We ran ωB97M-V//r²SCAN+rVV10 on the reaction [C4H9S]* + MoO2Cl2 → Cl* + [C4H9S]MoO2Cl at a full inhibitor layer of butanethiol (bound by BuSH + OH* → C4H9S* + H2O; 3.8 per nm²) on surface-hydroxylated (-111)-oriented monoclinic HfO2 carrying 2.3 terminally bound and 2.3 bridged OH per nm² (in-plane cell area 1.31 nm²) (remark: not checked against measurements; in the adsorbed product the ligand only bridges to the surface) and found that its energy change of reaction from isolated reactants to adsorbed products is -1.33 eV.
When the reaction C5H13O2Si* + H* → C3H8 + C2H6O2Si* at a full inhibitor layer of trimethoxy(propyl)silane (bound by Si(nPr)(OMe)3 + H* → SiC5H13O2* + CH4O; 2.0 per nm²) on W native oxide, modeled as a-WO3 with 4.1 OH/nm² (in-plane cell area 1.46 nm²) is calculated with HSE06-D3(BJ)//r²SCAN+rVV10 (remark: r2SCAN+rVV10 missed its lab check on layers' densities and losses; one patch of a glass that a learned potential made), the reaction energy to the adsorbed products is 1.61 eV.
When the reaction MoO2Cl2 → MoO2Cl* + Cl* (opening one of the surface's Si-Ge bonds) on Si0.5Ge0.5(100)-(2×1):H (1 H per dimer atom) (in-plane cell area 1.22 nm²) is calculated with optB88-vdW//r²SCAN+rVV10 (remark: r2SCAN+rVV10 missed its lab check on barriers; one random arrangement of the alloy), the reaction barrier from the adsorbed state is 1.43 eV and the energy of the transition state with respect to the separated reactants is 0.90 eV.
We ran transition-state theory on r²SCAN+rVV10 on the reaction MoCl5 → MoCl4* + Cl* at a full inhibitor layer of butylphosphonic acid (bound by BuPO3H2 → PC4H10O3* + ½ H2; 5.2 per nm²) on bare TaN(100), cubic phase, distorted (lateral cell area 1.54 nm², under 10 Pa of gas) (remark: not checked against measurements; a structure isn't fully relaxed; each molecule is taken to wait as the bound ion; from a constrained structure, not a true saddle; its electronic state is in doubt; the adsorbed precursor is ionized, so this holds only at about one per cell; the ideal slab's distortion is peculiar to this cell; with estimated vibrations) and found that its log10 of the prefactor of the reaction from the adsorbed state in s⁻¹ at 400 °C is 10.4 and its log10 of the first-order rate constant for reaction of the adsorbed species, in s⁻¹, at 400 °C is -30.1.
When the reaction RuCpEt(CO)2 → Ru(C5H5)(CO)2* + Et* (RuCpEt(CO)2 = dicarbonyl(cyclopentadienyl)(ethyl)ruthenium) at a full inhibitor layer of butanethiol (bound by BuSH → C4H9S* + ½ H2; 5.6 per nm²) on pristine TiN(100) (lateral cell area 1.78 nm², under 10 Pa of gas) is calculated with transition-state theory on optB88-vdW//r²SCAN+rVV10 (remark: not checked against measurements; from a constrained structure, not a true saddle; its electronic state is in doubt; the final products' energy is unknown; the reference layer relaxed to a lower form; with estimated vibrations), the base-10 logarithm of the per-site net rate in s⁻¹ at 150 °C, assuming no competing reactions is -62.0, the base-10 logarithm of the per-site net rate in s⁻¹ at 250 °C, assuming no competing reactions is -50.3 and the base-10 logarithm of the per-site net rate in s⁻¹ at 350 °C, assuming no competing reactions is -42.2.
We ran transition-state theory on optB88-vdW//r²SCAN+rVV10 on dicarbonyl(cyclopentadienyl)cobalt adsorbed on a full inhibitor layer of (dimethylamino)trimethylsilane (bound by SiMe3(NMe2) → SiC5H14N* + ½ H2; 2.0 per nm²) on bare Co(0001) surface (lateral cell area 1.47 nm², under 10 Pa of gas) (remark: not checked against measurements; with estimated vibrations) and found that its log10 of the equilibrium fractional coverage by the intact molecule at 250 °C, ignoring reactions is 0.0.
When the reaction Mo(cht)(CO)2* + H2 → Mo(cht)(CO)2(H2) (which leaves the surface) on amorphous Ta2O5 with 4.7 OH/nm² after Mo(cht)(CO)3 → Mo(cht)(CO)2* + CO (lateral cell area 1.27 nm², under 10 Pa of gas) is calculated with transition-state theory on ωB97M-V//r²SCAN+rVV10 (remark: not checked against measurements; one patch of a glass that a learned potential made; the slab has a lower form), the activation energy for reaction out of the adsorbed state from the Arrhenius equation at 250 °C is 0.84 eV, the log10 of the first-order rate constant for reaction of the adsorbed species, in s⁻¹, at 250 °C is 4.7, the log10 k_r (reverse reaction, k_r in s⁻¹) at 250 °C is 9.4, the Arrhenius activation energy for desorption of the gaseous product at 250 °C is 0.99 eV, the log10 of the desorption rate constant of the gaseous product in s⁻¹ at 250 °C is 9.2 and the log10 of the reactive sticking coefficient at 250 °C is -9.2.
We ran r²SCAN+rVV10 on the reaction HfCp(NMe2)3 → Hf(C5H5)(NMe2)2* + NMe2* (HfCp(NMe2)3 = (cyclopentadienyl)tris(dimethylamido)hafnium) on bare Ir(111) surface (in-plane cell area 1.02 nm²) (remark: not checked against measurements; the path is probably at a poor site) and found that its reaction energy before product desorption, relative to the separated reactants, with the surface annealed is -3.69 eV.
We ran rev-vdW-DF2//r²SCAN+rVV10 on the reaction Hf(NMe2)4 → Hf(NMe2)3* + NMe2* (Hf(NMe2)4 = tetrakis(dimethylamido)hafnium) at a full inhibitor layer of butyltrihydroxysilane (bound by Si(nBu)(OH)3 → SiC4H11O3* + ½ H2; 5.4 per nm²), less one molecule per cell, on bare Cu(111) surface (in-plane cell area 1.48 nm²) (remark: not checked against measurements; a surface atom is drawn up, over an unknown barrier; from a constrained structure, not a true saddle; the inhibitors move aside, over an unknown barrier; the reference layer relaxed to a lower form) and found that its energy of the transition state with respect to the separated reactants is 3.39 eV and its reaction barrier from the adsorbed state is 3.89 eV.
When Mo(CO)6 adsorbed on a full inhibitor layer of N,N-dimethylaniline (bound by PhNMe2 → C8H10N* + ½ H2; 2.0 per nm²) on bare Mo(110) (1.54 nm² cell, gas at 10 Pa) is calculated with transition-state theory on optB88-vdW//r²SCAN+rVV10 (remark: not checked against measurements; with estimated vibrations), the log10 of the equilibrium fractional coverage by the intact molecule at 250 °C, ignoring reactions is -6.5.
We ran r²SCAN+rVV10 on Mo(CO)6 adsorbed on H-terminated Si(110) (one H per top-layer Si atom) (in-plane cell area 1.25 nm²) and found that its change in surface dipole moment per simulation cell upon adsorption (positive when its positive end faces outward) is 0.03 e Å, its ZPE correction to the adsorption energy is 0.01 eV and its harmonic entropy change of adsorption, ΔS_ads(250 °C, 1 bar) is -162 J/(mol K).
We ran r²SCAN+rVV10 on the reaction Cu(hfac)2 → Cu(hfac)* + hfac* (Cu(hfac)2 = bis(hexafluoroacetylacetonato)copper) on bare Ru(0001) surface (in-plane cell area 1.57 nm²) (remark: this method missed its lab check on barriers; a higher saddle may lie on the way; an unconfirmed saddle) and found that its energy of the transition state with respect to the separated reactants is -4.52 eV.